Formula; Space group; System; Functional; Remark; Surface energy [J/m²]; measured
(110)-oriented Sc3Y2N5 surface; I4/mmm, #139; 7.1 Å film; r2SCAN+D3(BJ)-ATM; doubtful: it includes the strain energy of another functional's geometry; 1.31; -
(010)-oriented diaspore-type HGaO2 surface; -; 6.0 Å film; GGA-PBEsol; -; 1.14; -
(001)-oriented YSc4N5 surface; I4/m, #87; 9.2 Å film; PET-MAD-S 1.6 (machine-learned potential); -; 1.27; -
(100)-oriented HfSiSe surface; P4/nmm, #129; 3.6 Å film; r²SCAN; -; 1.01; -
(0001)-oriented trigonal Te surface; P3_221, #154; 9.9 Å film; LDA; -; 0.56; -
(010)-oriented HfTi3N4 surface; C2/m, #12; 4.6 Å film; MACE-MPA-0 (machine-learned potential); -; 2.77; -
(100)-oriented In5Sb4Bi surface; Imm2, #44; 4.7 Å film; GGA-PBEsol; -; 0.36; -
VSn2; Fddd; (010) surface, 7.1 Å film; r²SCAN; -; 1.11; -
(100)-oriented PtNiGeSi surface; Pmn2_1, #31; 3.5 Å film; RPBE; doubtful: it includes the strain energy of another functional's geometry; 1.00; -
(101)-oriented MnSi2 surface; I4/mcm, #140; 7.2 Å film; GGA-PBE; doubtful; 1.67; -
MgCdZn2O4; Amm2; (010) surface, 8.0 Å film; PET-OMat-S (machine-learned potential); -; 1.81; -
(100)-oriented O'3-NaNiO2 surface; -; 5.0 Å film; PET-OMat-S (machine-learned potential); -; 1.06; -
MgS2; R-3m; (11-20) surface, 5.9 Å film; GGA-PBEsol; -; 0.68; -
(110)-oriented W4Mo surface; C2/m, #12; 8.5 Å film; optB88-vdW; doubtful: it includes the strain energy of another functional's geometry; 3.67; -
(001)-oriented rutile-type SiO2 surface; -; 5.4 Å film; MACE-MPA-0+D3(BJ) (machine-learned potential); -; 1.23; SiO2 (phase not stated): mean surface energy = 0.307 J/m² (silica)
(100)-oriented monoclinic CoGe surface; -; 17.1 Å film; r²SCAN; doubtful: it includes the strain energy of another functional's geometry; 1.84; -